With r²SCAN with HSE06 band edges, we obtain for substitutional Cr on the B site (Cr_B) in Al₇BN₈ (Cm) (alloy with an ordered atomic arrangement) (remark: such peaks were too low in GaN; this method missed its lab check on levels) a peak emission energy E_em for electron capture at charge +1 (if radiative) of 1.89 eV.

Calculations on CH₂CHCH₂-precovered Ir(111) (3.1 CH₂CHCH₂ per nm²) with adsorbed Ir(CH₂CHCH₂)₃ (simulation cell of 1.61 nm² in the surface plane) with r²SCAN+rVV10//rev-vdW-DF2 (remark: the same calculation in rev-vdW-DF2 missed its lab check on clean surfaces) yield an adsorption energy ΔE_ads (exothermic negative) of -1.22 eV and an adsorption energy penalty vs. the clean surface (positive = weaker binding) of 0.49 eV.

With TASK, we obtain for silicon substituting for gallium near the interface of amorphous SiO₂ on amorphous InGaZnO₄ (distance to interface 2 = 6.2 Å, in a-InGaZnO₄, O coordination number 5) (remark: one site in one model; shallow levels aren't counted) a Fermi-level-independent charge state in the band gap of amorphous InGaZnO₄ of 1 e.

With rev-vdW-DF2 on r²SCAN+rVV10 geometries, we obtain for the reaction Zr-O + NH3 → Zr-NH2 + H-O of one molecule with one Zr-O bond in amorphous-phase Zr₂Al₂O₇ (reaction at one typical 2.17 Å bond, where the attacked Zr has 7 O ligands and the departing O binds 1 Al and 2 Zr at 97° and 107° to that bond) (remark: barely checked against measurements; a learned potential made the glass; other bonds change too; probably about 0.2 eV too low, to judge by coupled cluster on molecules; the search is unsure in glasses with a metal; includes the molecule's move from another atom, where it may react more easily; the attacked bond doesn't fully break) an E_TS − E(lowest state of the molecule beside the bond) of 2.04 eV.

Calculations on substitutional Be on the Ga site neighboring substitutional Sc on the Ga site (Be_Ga–Sc_Ga) in GaN (total magnetic moment 1 μB for q = 0 and 0 μB for q = -1) with DD-r²SCAN (remark: such barriers missed their lab check, and real ones can be far lower) yield a classical thermal barrier for electron capture from the 1D configuration-coordinate model, starting charge state 0 of 1.68 eV.

Calculations on Pt at the coincidence interface of Cu(111) with two sheets of graphene (one solute atom per 0.66 nm², matched at 12:13 surface cells, rotated by 16.1°, graphene strained by -1.5% and -1.5%) with r²SCAN+rVV10 (remark: the same calculation in r2SCAN missed its lab check; an idealized interface, with no sites tried inside the graphene) yield a change in work of separation per solute atom (Rice-Wang model, solute left on the graphene surface, negative for embrittlement) of 5.17 eV and a change in the ideal work of separation per unit area, solute on the graphene side of the fracture of 1.26 J m⁻².

With CCSD(T)//ωB97X-D3(BJ), we obtain for gaseous Mo(NtBu)F (name: (tert-butylimido)fluoromolybdenum) (remark: not checked against measurements; spin-contaminated) an ionisation energy (vertical) of 7.94 eV.

Calculations on an ordered monolayer of the alkyne C8H6 (R-C≡CH → RCC* + ½ H2, R = phenyl) on bare Rh(111) substrate (grafting density 3.22 molecules/nm², 1 per simulation cell) with rev-vdW-DF2 (remark: not checked against measurements) yield a monolayer formation energy per molecule from the uncoated substrate and the vapor (negative values favorable) of -2.36 eV, an area-normalised energy of reaction between the uncoated substrate and the vapour (negative when exothermic) of -7.6 eV/nm² and a Φ_bare of 5.46 eV.

With RPBE ΔSCF on r²SCAN+rVV10 geometries, we obtain for a C atom (in C5H5; bonded to H and 2 C, and to Cu of the surface; one of 4 alike) of reacted MgCp2 (split into C5H5Mg (on Cu) and C5H5 (on Cu)) on bare Cu(100) (coverage 0.99 per nm²) (remark: its lab check passed, but had no case like this; other products may be lower) an E_B(C 1s) (E_F = 0, calibrated to one experimental line) of 284.14 eV.

With ωB97M-V/SMD//B3LYP-D4, we obtain for the second intermediate in the aqueous cleavage of the Sn-O bond of Sn(CH3)(OH)2-OSn(OH)2CH3 (a cluster model of a tin-oxo resist) by HF2⁻ (3 further explicit waters, etchant at 1 mol/L, a path on which the metal first binds the new group; at this point: with the bond whole and a new group other than water on the metal) a WBI of the Sn–O bond to the leaving group of 0.33 and a net atomic charge of the leaving O from IAO population analysis of -0.86 e.

Calculations on a Ga atom (bonded to 4 O at 1.83 to 1.96 Å) in amorphous In-Ga-Zn-O (In:Ga:Zn = 1:4:1) (defect-free, melt-quenched sample 8) with LAK on r²SCAN geometries (remark: such values missed their lab check; a learned potential made the glass) yield a ⁷¹Ga quadrupole coupling C_Q (eQV_zz/h) of 24.4 MHz.

With r²SCAN with semicore states, we obtain for a Ga atom (bonded to 4 O at 1.81 to 1.83 Å) in amorphous In-Ga-Zn-O (In:Ga:Zn = 1:3:6) (defect-free, melt-quenched sample 8) (remark: such values missed their lab check; a learned potential made the glass) a ⁷¹Ga quadrupole coupling C_Q (eQV_zz/h) of -5.2 MHz.